## NH₃ adsorbed on the Mo(321) surface precovered with 1.2 × 10^14 C₆H₆/cm², A = 1.67 nm²
rev-vdW-DF2 results
shortest interfacial N–Mo bond, adsorbate N to surface Mo: 2.29 Å
longest intra-adsorbate N-H bond length: 1.03 Å